First-principles data

At the ωB97M-V/SMD//B3LYP-D4 level, Si–Si bond cleavage in the silicon cluster model Si(SiH3)2(OH)-SiH3 by OH⁻ in the presence of N(CH3)4⁺ in aqueous solution (3 extra explicit H2O, [preassociated etchant] = 1 M, associative mechanism) (remark: this method missed its lab check) shows a Gibbs free energy barrier at 25 °C (largest rise from the reactants or any preceding minimum) of 50.5 kJ mol⁻¹ and a log10 of the pseudo-first-order Eyring rate constant per bond in s⁻¹ at 25 °C and 1 mol/L preassociated etchant of 3.9.

According to transition-state theory with Eckart tunneling on ωB97M-V//ωB97X-D3(BJ), the gas-phase ligand exchange Si(CH3)3(N(CH3)2) + Zn(C2H5)2 → Si(CH2CH3)(CH3)3 + Zn(N(CH3)2)(C2H5) (remark: not checked against measurements) has a log10 k at 100 °C (high-pressure limit, k in cm³ molecule⁻¹ s⁻¹) of -35.5, a log10 k at 200 °C (high-pressure limit, k in cm³ molecule⁻¹ s⁻¹) of -31.7, a log10 k at 300 °C (high-pressure limit, k in cm³ molecule⁻¹ s⁻¹) of -29.2 and a log10 k at 400 °C (high-pressure limit, k in cm³ molecule⁻¹ s⁻¹) of -27.4.

According to r²SCAN ΔSCF on r²SCAN+rVV10 geometries, a C atom (bonded to H and 2 C, and to Co of the surface; one of 3 alike) of intact adsorbed benzene on bare Co(0001) surface (adsorbed at an areal density of 1.19/nm²) (remark: not checked against measurements) has a core-level C 1s binding-energy shift (relative to C bonded to H and 2 C in gaseous C6H6, after adding the adsorbate-free surface's work function) of -1.07 eV, an initial-state part of the C 1s shift (relative to C bonded to H and 2 C in gaseous C6H6, after adding the adsorbate-free surface's work function) of 1.95 eV and a final-state (screening) part of the C 1s shift (relative to C bonded to H and 2 C in gaseous C6H6, after adding the adsorbate-free surface's work function) of -3.02 eV.

According to LAK on r²SCAN geometries, heavily silicon-doped GaN (P63mc, 6.25% of the gallium replaced, 2.7×10²¹ dopant atoms/cm³) (neutral dopants in a periodic supercell, undoped r2SCAN lattice parameters, without SOC) (remark: not checked against measurements; the Fermi level is uncertain) has a Fermi level position above the CBM of 1.799 eV.

According to DLPNO-CCSD(T)/CBS//B3LYP-D4 plus ωB97M-V/SMD solvation, the reaction NH3 + Zn(OH)(OZn(OH)(H2O)2)(H2O)2 → Zn(OH)(NH2)(H2O)2 + Zn(OH)2(H2O)2 in water (undissociated solutes at 1 mol L⁻¹ in pure water, no explicit solvent molecules) (remark: checked against only a few measurements) has a reaction free energy at 25 °C of 15.0 kJ mol⁻¹.

According to PBE0-D3(BJ), the gas-phase reaction Si(NMe2)3(NEtMe) → Si(NMe2)2(NEtMe) + NMe2 (remark: not checked against measurements) has a BDE at 298 K of 391.8 kJ mol⁻¹ and a molar reaction entropy Δ_rS_m at 298 K and 1 bar of 218 J/(mol K).

At the LDA level, P21/c ZrO2 with 6.25% of the cations replaced by Ga and 6.25% by Nb (cell and ions relaxed to zero stress, single Zr28Ga2Nb2O64 SQS cell) (remark: not checked against measurements) shows a shortest axis of the pseudocubic unit cell of 5.062 angstrom, an intermediate pseudocubic lattice constant of 5.140 angstrom and a max(apc, bpc, cpc) of 5.240 angstrom.

At the HSE06 on r²SCAN+rVV10 geometries level, an unsupported 8-cation-layer (101) slab cleaved from ferroelectric o-HfO2 (Pca21) (polar c axis, +1.5% in-plane biaxial strain, unpassivated) (remark: not checked against measurements; it may have no barrier to the lower form; only metastable; the k-mesh can miss a band edge) shows an electron affinity from the bulk CBM at the positive polar surface of 0.33 eV and an electron affinity E_vac − EC (bulk EC, surface with negative bound polarization charge) of 2.56 eV.